Q: What does DFT (LDA) give for the ZrAu(110) surface [P4/mmm, No. 123] (10.7-Å-thick slab)?
A: The theoretical bandgap energy is 0.00 eV.

Q: What does mBEEF give for C on the N site (C_N) in SrIrBN [P4/nmm, No. 129] (sublattice concentration 1/8) (remark: doubtful: it includes the strain energy of another functional's geometry)?
A: The substitutional energy is 3.70 eV.

Q: What does DFT-PBEsol give for Ca3Ag3AsP2 [P-6, No. 174] (remark: doubtful)?
A: The average high-frequency dielectric constant is 20.03 and the static refractive index n(0) averaged over directions is 4.475.

Task: estimate the DFT-r2SCAN result for the (11-20) surface of LaZnAsN [R3m] (7.9 Å film).
Answer: electronic density of states near the Fermi level (within about 0.2 eV) 0.656 states/eV per atom

Task: estimate the DFT-r2SCAN result for the InGa4P4As(11-20) surface [R3m, No. 160] (5.9-Å-thick slab).
Answer: CBM depth below vacuum 4.80 eV

Task: estimate the DFT-r2SCAN result for P on the N site (P_N) (site 2 of 3) in Ga2AlN3 [Cc, No. 9] (sublattice concentration 1/24).
Answer: substitutional energy 2.92 eV

Q: What does DFT-HSE06 give for the Y3PTe2(10-10) surface [P-3m1, No. 164] (7.1-Å-thick slab)?
A: The theoretical bandgap energy is 0.00 eV.

Q: What does DFT-PBEsol give for Zr4CuC2N [R-3m, No. 166]?
A: The lowest optical phonon frequency at Γ (imaginary shown as negative) is 92.74 cm-1.

Task: estimate the r²SCAN+SOC result for Na on the Sr site (Na_Sr) in Ba3Sr2In4 [P-3m1, No. 164] (sublattice concentration 1/8) (remark: doubtful: it includes the strain energy of another functional's geometry).
Answer: substitutional energy 0.79 eV

Q: What does DFT-r2SCAN give for a (10-10)-oriented film of CsMo3Te3 (around 9 angstroms thick, outermost cesium swapped out for rubidium)?
A: The theoretical bandgap energy is 0.00 eV.

Q: What does DFT-r2SCAN give for N substituting for O (next to 1 W) in WO3 [P63/mcm] (1 in 18)?
A: The a-axis length is 7.497 Å, the c-axis length is 7.507 Å, the avg. dopant–NN distance is 1.863 Å and the ΔV_atom/V_atom is 1.489 %.

Task: estimate the HSE12s result for the Mg4MnPd5(110) surface [P4/mmm, No. 123] (4.3-Å-thick slab) (remark: not the ground state).
Answer: theoretical bandgap energy 0.00 eV

Task: estimate the DFT-PBEsol result for the CmCl3(10-10) surface [P63/m, No. 176] (12.7-Å-thick slab).
Answer: maximum local spin moment 6.675 Bohr magnetons

Q: What does DFT-r2SCAN give for the (100) surface of AgInGeO4 [I-4] (8.1 Å film)?
A: The average nearest-neighbor distance is 1.859 Å, the z_max − z_min of the slab's atomic positions is 7.525 Å and the min. internuclear distance is 1.694 Å.

Task: estimate the PET-MAD-S 1.6 (machine-learned potential) result for Hf4Bi5Sb3 [Fmm2].
Answer: Hill shear modulus 28.84 GPa, Hill-averaged Young's modulus 77.67 GPa, highest phonon frequency at q = 0 for the cell used in the calculation 176.6 cm-1, enthalpy of mixing ΔH_mix from the P4/nmm end members HfSb2 and HfBi2 4.649 meV/atom, Poisson's ratio from the Hill-averaged bulk and shear moduli 0.347 and aggregate compressional wave velocity VP 3.293 km s⁻¹

Q: What does DFT-PBEsol give for a (010)-oriented film of Y2PtGa2 (about 8 Å thick, orientation given in the ordered crystal's axes, with aluminum in place of the outermost gallium)?
A: The work function Φ is 3.81 eV.